Simulation summary

At the r2SCAN level, Ni1 Rh1 Ta1 (P63/mmc) shows a calculated energy band gap of 0.0 eV.
At the HSE06 level, Se8 Ti1 V3 (R-3m) shows a calculated energy band gap of 0.0 eV.
According to HSE06, RbPd2S3 (R-3m) has a calculated energy band gap of 1.9 eV.
At the r2SCAN level, Ga3 Pd7 (C2/m) shows a calculated energy band gap of 0.0 eV.
At the HSE06 level, Ag1 I6 Ni2 (P-31m) shows a calculated energy band gap of 0.0 eV.
According to HSE06, Hf1 Pd1 Si1 (P-62m) has a calculated energy band gap of 0.0 eV.
According to r2SCAN, MoMnAs2 (Pmn21) has a calculated energy band gap of 0.0 eV.
At the HSE06 level, N4 Sr4 U1 (C2/m) shows a calculated energy band gap of 0.0 eV.
According to HSE06, CaNi2F6 (P-31m) has a calculated energy band gap of 6.4 eV.
At the r²SCAN+U level, Mg2Mn3O8 (R3m) shows a calculated energy band gap of 1.9 eV.
At the r2SCAN level, Ag5 Ca1 F8 (I-4) shows a calculated energy band gap of 0.5 eV.
At the r²SCAN+rVV10 level, Cl1 La1 Te1 (Pnma) shows a calculated energy band gap of 1.2 eV.
At the HSE06 level, Ba2 Br8 Pu1 Rb1 (Pmmm) shows a calculated energy band gap of 3.0 eV.
At the HSE06 level, Ca2 O4 Pt1 (Imma) shows a calculated energy band gap of 2.7 eV.
According to HSE06, Al1 Be3 H9 (Cc) has a calculated energy band gap of 5.3 eV.
According to HSE06, RbBe2RhF8 (R-3m) has a calculated energy band gap of 4.5 eV.